First-principles data

Q: What does PBEsol give for a neutral Zn-on-S antisite in Zn2SSe (space group P-4m2) (32-atom cell)?
A: The avg. 1NN radial relaxation around the defect (+ outward, − inward) is 0.110 Å and the maximum host-atom displacement is 0.233 Å.

Q: What does PBEsol give for TaNbWP₃ (tantalum niobium tungsten phosphide) (space group Amm2, orthorhombic)?
A: The ΔE_f is -0.9 eV per atom.

Task: estimate the PET-OMat-S (machine-learned potential) result for a neutral titanium vacancy defect (v_Ti) in Ti-Sn compound Ti₃Sn (space group Pm3̄m, cubic) (32-atom cell, Sn-rich).
Answer: ΔE_f 1.0 eV

Experiment gives TaN (phase not stated) a work function of 4.3 eV (film, approximate, gate metal).
Q: What does PBEsol give for epsilon-TaN (101̄0) (space group P6̄2m, hexagonal) (7.5 Å film)?
A: The workfunction is 4.4 eV.

Q: What does PBEsol give for gold at the nickel position (Au_Ni) (site 1 of 2) in CoNi₃Si₈ (cobalt nickel silicide) (space group Cmmm, orthorhombic) (1 in 6)?
A: The density of states N(E) averaged over approximately E_F ± 0.4 eV is 0.263 states/eV per atom.

Q: What does PET-OMat-S (machine-learned potential) give for InAlAsSb (110) (space group P222₁, orthorhombic) (13.1 Å film)?
A: The surface energy is 0.4 J/m².

Task: estimate the PBEsol result for the (110) surface of Si (space group Ia-3) (4.7 Å film, hydrogen-capped).
Answer: CBM depth below vacuum 3.0 eV

Task: estimate the r2SCAN+rVV10 result for CrAlO₂Cl₂ (space group Pmm2, orthorhombic).
Answer: highest spin magnetic moment among all atomic sites 2.395 μB